Calculations on a nanosheet of MnNiS₄ (C2/m) (2-layer stack) with DFT-r2SCAN yield an E_vac − EF of 5.93 eV. With optB86b-vdW, we obtain for the point defect Te_Cl in KO₂Cl (Cmcm) (1 in every 8 substituted) a calculated E_gap (HOMO-LUMO) of 0.474 eV.